Calculated properties

Formula; Space group; Case; Theory; Workfunction [eV]
Sc6Te2Se; C2/m; (010) face, 3.8 Å film; r2SCAN; 2.94